DFT results

Compound  Space group  System  Method  Remark  Largest displacement of a host atom [Å]
trigonal Sn3Br2I4  P-3m1, #164  point defect Li_{i} (q = 0), simulation box of 36 atoms  r2SCAN+rVV10  -  0.231
trigonal ZrPt3S2Se6  P3m1, #156  point defect Li_{i} (q = 0), simulation box of 36 atoms  r2SCAN+D3(BJ)  -  0.158
ScPd5Te  P4/mmm  neutral C interstitial, 28-atom cell  r²SCAN  -  0.164
tetragonal CsCuF3  I4/mcm, #140  point defect H_{i} (q = 0), simulation box of 30 atoms  r²SCAN  -  0.667
rhombohedral ordered ZnS0.125Se0.875  R3m, #160  point defect Zn_{i} (q = 0), simulation box of 48 atoms  r²SCAN  doubtful: the result may have an error that comes from the set-up or the analysis  2.450
rhombohedral Sc4Pt3Ag  R-3m, #166  point defect H_{i} (q = 0), simulation box of 32 atoms  r²SCAN  -  0.203
tetragonal Co5Se8  I-4m2, #119  point defect Se_{i} (q = 0), simulation box of 26 atoms  r²SCAN  -  1.538
CuSbSnS4  Imma  neutral Cu interstitial, 28-atom cell  r²SCAN  -  1.585